First-principles data

r2SCAN meta-GGA run on PbHf7O15 [No. 4] finished: modulus of rigidity = 82 GPa, tensile modulus = 211 GPa